First-principles data

When conduction-band electrons in Y2SnF8 in No. 12 is calculated with HSE06+SOC, the largest ratio of power factor to scattering time at 300 K with a thermopower of at least 100 μV/K in magnitude is 4.5 ×10¹⁰ W/(m K² s).

When positive charge carriers (holes) in Ba2As6O11 in No. 1 is calculated with HSE06+SOC, the Seebeck coefficient (1e+18 cm⁻³ doping, 300 K) is 671 μV/K, the Seebeck coefficient (1e+19 cm⁻³ doping, 300 K) is 473 μV/K, the Seebeck coefficient (1e+20 cm⁻³ doping, 300 K) is 277 μV/K and the Seebeck coefficient (1e+21 cm⁻³ doping, 300 K) is 92 μV/K.